First-principles data

Task: estimate the r2SCAN+D3(BJ) result for SiCl4 (I-43m).
Answer: calculated E_g (direct) 6.564 eV

Q: What does DFT-r2SCAN give for triclinic Zn2As2O7 (P-1)?
A: The formation energy is -1.50 eV/atom.

Task: estimate the rev-vdW-DF2 result for triclinic W2O3I2Br2 (P1).
Answer: formation energy -1.40 eV/atom

Q: What does PET-OMAD-S (machine-learned potential) give for rhombohedral CaZn3Se3Te (R3m)?
A: The V/N is 26.5 Å^3/atom.

Q: What does DFT-r2SCAN give for rhombohedral GdLiS2 (R-3m)?
A: The V/N is 20.8 Å^3/atom.

Task: estimate the PBEsol+DMFT result for NiCuAl3 (Imm2).
Answer: maximum PM-phase persistent d-shell moment 0.023 μ_B, maximum instantaneous local moment of a d shell 0.935 μ_B and ratio of the quasiparticle effective mass to the band mass 1.044

Task: estimate the DFT-r2SCAN result for orthorhombic MgZnO2 (Pna2_1).
Answer: ΔE vs. Pm order -0.760 meV per atom

Q: What does DFT-PBEsol give for trigonal Ba5V5O14 (P-3m1) ((0001) plane strained biaxially by +1.5%)?
A: The calculated band-gap energy is 0.00 eV.

Task: estimate the DFT-HSE06 result for rhombohedral PbZrO3 (R-3c) (+3% shear deformation between [1-100] and [0001]).
Answer: average nearest-neighbour interatomic distance 2.188 angstrom, shortest O nearest-neighbour distance 2.088 angstrom and distance from oxygen to the furthest atom in its first coordination sphere 2.113 angstrom

Task: estimate the DFT-r2SCAN result for Co5Al4Pb (P4/mmm) (remark: doubtful).
Answer: frequency of the lowest Γ-point optical mode (negative values denote imaginary frequencies) 43.32 cm-1

Q: What does rMS-RPBEl give for trigonal Zn2InSb2 (P-3m1) (remark: doubtful: it includes the strain energy of another functional's geometry)?
A: The formation energy is 0.01 eV/atom.

Task: estimate the MACE-MPA-0 (machine-learned potential) result for rhombohedral LiPrS2 (R-3m).
Answer: single-crystal elastic constant C44 14.52 GPa, Poisson's ratio (Voigt–Reuss–Hill average) 0.290, polycrystalline longitudinal sound velocity 4.242 km s⁻¹, transverse wave speed c_T in a polycrystalline solid 2.307 km s⁻¹ and elastic Debye temperature θ_D 271.1 K

Q: What does DFT-PBEsol give for rhombohedral La4Ti3O12 (R-3) (+5.4% shear deformation between [11-20] and [1-100])?
A: The directionally averaged hole effective mass (harmonic mean) is 1.175 m₀, the total energy per atom referenced to zero strain is 10.06 meV per atom and the shear stress is 4.960 GPa.

Q: What does vdW-DF3-opt1 give for trigonal Ti2PtS6 (P-3m1)?
A: The formation energy is -1.16 eV/atom.

Q: What does DFT (LDA) give for monoclinic C6H14O5 (C2) (external pressure of 4.5 GPa)?
A: The calculated E_g (direct) is 5.973 eV.

Q: What does DFT-PBEsol give for trigonal MgCd2Zn3S6 (P3m1) ((11-20) plane strained biaxially by +2%)?
A: The directionally averaged hole effective mass (harmonic mean) is 0.510 m₀, the total energy per atom referenced to zero strain is 5.813 meV per atom and the average in-plane stress (σ_xx + σ_yy)/2 (tensile > 0) is 2.299 GPa.

Q: What does DFT (LDA) give for tetragonal Ir3Ni2 (I4/mmm)?
A: The density of states N(E) averaged over approximately E_F ± 0.2 eV is 1.393 states/eV per atom.

Q: What does PET-OMat-S (machine-learned potential) give for tetragonal Sc8Fe3RuPd4 (I4/mmm) ([001] axis strained uniaxially by -0.5%)?
A: The total energy per atom referenced to zero strain is 0.132 meV per atom and the uniaxial tensile stress (negative in compression) is -0.510 GPa.

Task: estimate the HSE06+D3 result for Ga2SeS (Cm) (-3% uniaxial strain along [100], other dimensions held).
Answer: average nearest-neighbour interatomic distance 2.372 angstrom, shortest S nearest-neighbour distance 2.344 angstrom and distance from sulfur to the furthest atom in its first coordination sphere 2.362 angstrom

Q: What does DFT-PBEsol give for monoclinic Si3CS8 (C2)?
A: The calculated band-gap energy is 2.12 eV.

Task: estimate the mTASK result for triclinic C20H24N4O10 (P-1) (remark: doubtful).
Answer: directionally averaged hole effective mass (harmonic mean) 4.926 m₀

Q: What does DFT-PBEsol give for monoclinic Tl4IrS4 (C2/m)?
A: The frequency of the lowest Γ-point optical mode (negative values denote imaginary frequencies) is 27.18 cm-1.

Task: estimate the TPSS result for HfScAl (P63/mmc).
Answer: density of states N(E) averaged over approximately E_F ± 0.2 eV 1.513 states/eV per atom

Q: What does r2SCAN+SOC give for Ti3GaC (Pm-3m) (+1.5% biaxial strain in the (001) plane)?
A: The density of states N(E) averaged over approximately E_F ± 0.2 eV is 0.608 states/eV per atom, the total energy per atom referenced to zero strain is 7.468 meV per atom and the average in-plane stress (σ_xx + σ_yy)/2 (tensile > 0) is 5.456 GPa.

Task: estimate the DFT-r2SCAN result for monoclinic Ti4CoNi3Si4 (Pm) ([010] axis strained uniaxially by -3%).
Answer: unit cell dimension a 6.187 angstrom, unit cell dimension b 3.533 angstrom, lattice parameter c 7.024 angstrom, mass per unit volume 5.828 g/cc, average nearest-neighbour interatomic distance 2.362 angstrom and shortest Ti nearest-neighbour distance 2.551 angstrom

Q: What does DFT-HSE06 give for Cu7Cd (Fm-3m)?
A: The density of states N(E) averaged over approximately E_F ± 0.2 eV is 0.232 states/eV per atom.

Task: estimate the HSE06+D3 result for rhombohedral C3H12GaN (R3m) (external pressure of 8 GPa).
Answer: calculated E_g (direct) 6.852 eV

Q: What does DFT-PBEsol give for HfZr3Si8 (Cm) (Imm2 order)?
A: The V/N is 16.2 Å^3/atom.

Task: estimate the DFT-r2SCAN result for Mg4GaSn5 (P4/mmm).
Answer: formation energy -0.01 eV/atom

Q: What does rVV10 give for Sn3Si3C4Ge2 (P3m1) (at 3 GPa)?
A: The density of states N(E) averaged over approximately E_F ± 0.4 eV is 0.138 states/eV per atom.

Q: What does DFT-r2SCAN give for hexagonal Ba5Ga5Sn (P-6m2) ((0001) plane strained biaxially by +2.4%)?
A: The V/N is 32.4 Å^3/atom.

Task: estimate the DFT-r2SCAN result for tetragonal Hg5SeTe4 (I-4m2).
Answer: unit cell dimension a 4.611 angstrom, lattice parameter c 32.31 angstrom, mass per unit volume 7.697 g/cc, average nearest-neighbour interatomic distance 2.804 angstrom, shortest Se nearest-neighbour distance 2.724 angstrom and distance from selenium to the furthest atom in its first coordination sphere 2.724 angstrom